Compound; Space group; Theory; Result
Al2Ba3; Cmmm; r²SCAN; "absorptive part of the interband relative permittivity at 3 eV 5.7; absorptive part of the interband relative permittivity at 5 eV 3.4"
LiMgInF6; P42nm; HSE06; theoretical bandgap energy 7.6 eV
C8H6Cl2O2; P-1; r2SCAN+rVV10; "mean Bader effective charge QB of C 0.29 e; mean Bader effective charge QB of H 0.09 e; mean Bader effective charge QB of O -1.19 e; mean Bader effective charge QB of Cl -0.23 e"
Pd2La3Ca2; C2/m; r²SCAN; "electric field gradient Vzz at Ca 2.62 ×10²¹ V/m²; electric field gradient asymmetry η at the calcium nucleus 0.15; Ca quadrupolar coupling magnitude 2.59 MHz; frequency of the uppermost Ca NQR line 0.553 MHz; electric field gradient Vzz at Pd -7.58 ×10²¹ V/m²; electric field gradient asymmetry η at the palladium nucleus 0.53"
SrSnS3; R-3; r2SCAN+rVV10; "energy above the convex hull 99 meV per atom; cohesive energy (E_coh) 4.17 eV/atom; ρ 3.92 g cm⁻³; formation energy with SOC -1.237 eV/atom"
K3InF4; Pmn21; r²SCAN; "minimum indium–fluorine bond distance d_min 2.17 Å; minimum potassium–fluorine bond distance d_min 2.59 Å"
PdCuLa2O6; R-3; r²SCAN; net magnetization 0.1 μB/atom
CoTlNaCl4; P21/m; HSE06; theoretical bandgap energy 4.3 eV
NiAcSi3; I4mm; r²SCAN; "n(Si 3p) per atom summed over filled states 2.7; mean energy of the filled silicon 3p states measured from the Fermi level -3.92 eV"
V2ZrMnO6; P1; r2SCAN+U; "Zr quadrupolar coupling magnitude 40.1 MHz; frequency of the uppermost Zr NQR line 12.0 MHz"
Np3CeLi4S8; R-3m; r²SCAN; "Ce magnetic moment -0.94 Bohr magnetons; Np magnetic moment 3.63 Bohr magnetons"
Sn4Pt2Y3; C2/m; r²SCAN; "minimum platinum–tin bond distance d_min 2.61 Å; minimum yttrium–platinum bond distance d_min 2.93 Å; minimum yttrium–tin bond distance d_min 3.12 Å"